[PBEsol] orthorhombic C₃NbZr₂ [Immm] (remark: doubtful: it includes the strain energy of another functional's geometry): ZrC–NbC mixing energy (Fm3̄m endmembers as reference) = -13.95 meV/atom